First-principles data

crystal & space group & case & method & remark & result \\
\hline
(100) orthorhombic MoCoP surface & #62 & 11.5 Å film & DFT (LDA) & doubtful: it includes the strain energy of another functional's geometry & specific surface energy 3.49 J m-2 \\
Sc2NiAl & Pmm2 & neutral Ni vacancy, 32-atom cell, from the pure elements & DFT-PBEsol & - & formation energy E_f 1.60 eV \\
monoclinic ordered Y2Si2.5Ge0.5 & #12 & - & vdW-DF-cx & - & density of states within about 0.4 eV of the Fermi energy 0.328 states/eV per atom \\
(001) orthorhombic BaNiGe surface & #64 & 11.6 Å film & MACE-MPA-0 (machine-learned potential) & - & specific surface energy 0.85 J m-2 \\
orthorhombic ordered Hf0.5Ti0.5GeO4 & #44 & - & DFT-PBEsol & - & cell volume per atom 10.5 A^3/atom \\
monoclinic BS2 & #14 & - & mBEEF & doubtful: it includes the strain energy of another functional's geometry & E_f -0.49 eV atom⁻¹ \\
monoclinic Ir13AuRh2 & #8 & close pair & r2SCAN+SOC & doubtful: it includes the strain energy of another functional's geometry & defect pairing energy (negative when pairing is favourable) -0.150 eV \\
Co2HfSi2 & I4/mmm & Bi substituting for Si, 25% Bi & DFT (LDA) & - & density of states within about 0.4 eV of the Fermi energy 0.724 states/eV per atom; net spin magnetic moment per cell 0.000 μB; maximum local spin moment 0.000 μB \\
rhombohedral CaYTeSe & #160 & - & PET-OMAD-S (machine-learned potential) & - & lowest ω_opt(Γ) (< 0 if imaginary) 122.8 1/cm \\
(010) orthorhombic Ti3Se surface & #63 & 14.1 Å film & DFT-PBEsol & - & specific surface energy 2.19 J m-2 \\
(100) orthorhombic Ni3Cu2Ga surface & #65 & 7.3 Å film & MACE-MPA-0 (machine-learned potential) & - & specific surface energy 1.74 J m-2 \\
tetragonal MnPd8 & #139 & neutral C_i center, 27-atom cell, Mn-rich & SOGGA & doubtful: it includes the strain energy of another functional's geometry & formation energy E_f 0.57 eV \\